Simulation summary

| Formula | Symmetry | Method | Remark | Formation energy per atom [eV/atom] |
|---|---|---|---|---|
| trigonal LiAuB$_{2}$C$_{2}$ | P$\bar{3}$m1 | PET-OMat-S (machine-learned potential) | - | 0.00 |
| trigonal Ga$_{2}$AsSb | P3m1 | PBE+D3 | - | -0.23 |
| NbVN2 | P-6 | DFT-r2SCAN | doubtful: it includes the strain energy of another functional's geometry | -1.32 |
| hexagonal InCuAl$_{2}$O$_{4}$ | P$\bar{6}$m2 | DFT-PBE | - | -2.08 |
| rhombohedral PbSnSe$_{2}$ | R$\bar{3}$m | r2SCAN+rVV10 | - | -0.55 |
| monoclinic Li$_{4}$MgGeO$_{4}$ | C2/m | DFT-PBEsol | - | -1.72 |
| monoclinic Cd$_{3}$ZnSSe$_{3}$ | Pm | DFT-PBE | doubtful | -0.65 |
| monoclinic Sc$_{3}$In$_{2}$AlN$_{6}$ | C2/m | PET-MAD-S 1.6 (machine-learned potential) | - | -1.27 |